formula; symmetry; case; method; result; observed
BiAlO3; R3m; at 7.5 GPa; DFT-PBEsol; hole mass (harmonic mean over directions) 1.394 m_e; -
β-O7P2Zn2; -; -; HSE03; theoretical band gap 5.31 eV; -
CMoNTi; R3m; -; revPBE; "density of states within about 0.2 eV of the Fermi level 0.394 states/eV per atom; mean Fermi velocity 5.205 10⁵ m/s"; -
β-tridymite O2Si; P6_3/mmc; shear strain of +1.5% between the [0001] and [1-100] directions; HSE06@PBE; theoretical band gap 7.13 eV; unstrained O2Si (phase not stated): band gap = 9.0 eV (300 K)
LiNO3; R-3c; -0.5% axial strain in the [11-20] direction; DFT-PBEsol; "lowest optical phonon at the zone centre (negative if imaginary) 132.1 cm⁻¹; mean electronic relative permittivity 2.717; long-wavelength refractive index (mean over directions) 1.648"; unstrained LiNO3 (R-3c): refractive index = 1.735 (at 589 nm, in the basal plane)
AlAs3GaIn; Imm2; -; DFT-PBEsol; volume 24.5 Å³/atom; -
GeSSe; Cc; -; PET-OMAD-S (machine-learned potential); volume 25.1 Å³/atom; -
Al5P3As2; R3m; -; DFT-PBE; theoretical smallest direct gap 2.121 eV; -
Ge2HfO8Sn; I-4; +1.6% strain along [001], no Poisson relaxation; DFT-PBEsol; "energy relative to the unstrained cell 1.924 meV/atom; uniaxial stress, positive in tension 4.191 GPa"; -
Cu3Gd3Sr4; P6_3mc; -; PBE+U; "lattice constant a 10.54 Å; lattice constant c 6.825 Å"; -
Li2MgO4Zr; I-4m2; +0.8% axial strain in the [001] direction; DFT-r2SCAN; mean transverse strain -0.131 %; -
Co2IrRh; Cm; +2% strain along [010], no Poisson relaxation; TPSS; magnetic moment 0.77 μB/atom; -
Ti2WC3; I4/mmm; -; DFT-PBE; formation energy -0.62 eV/atom; -
AlLuO3; I4/mcm; -; DFT-PBE; formation energy -3.27 eV/atom; -
AlInN2; P3m1; (0001)-plane biaxial strain: +1.6%; PBE0; theoretical smallest direct gap 2.786 eV; Al0.5In0.5N (alloy, wurtzite, P63mc): optical gap = 2.56 eV (film, sputtered on sapphire, degenerate n-type 10^20-10^21 cm-3, Burstein-Moss shifted)
Ge5Si4Sn; R3m; (0001)-plane biaxial strain: -2%; AM05; density of states within about 0.2 eV of the Fermi level 0.084 states/eV per atom; -